Calculated properties

Task: estimate the DFT (PBEsol) result for the (110) facet of GaRh₂V (P4/mmm, No. 123) (5.9 Å film).
Answer: surface energy γ 2.3 J m⁻²

Q: What does HSEsol give for the (010) surface of Ti3Ru (Immm) (13.3 Å film) (remark: doubtful: it includes the strain energy of another functional's geometry)?
A: The surface energy γ is 2.4 J m⁻².

Q: What does r2SCAN meta-GGA give for the (010) facet of AsIn₃S₃ (Cm, No. 8) (4.0 Å film)?
A: The surface energy γ is 0.3 J m⁻².

Task: estimate the HSEsol+SOC result for the (100) surface of RbMgSb (P4/nmm) (12.1 Å film) (remark: doubtful: it includes the strain energy of another functional's geometry).
Answer: surface energy γ 0.5 J m⁻²